Computed values

| Formula | Space group | Method | Remark | Heat of formation [eV atom⁻¹] |
|---|---|---|---|---|
| Cu2Al9 | P21/c | HSE06 | doubtful: it includes the strain energy of another functional's geometry | -0.04 |
| Ba3In2Se6 | I4/mmm | MACE-MPA-0 (machine-learned potential) | - | -1.31 |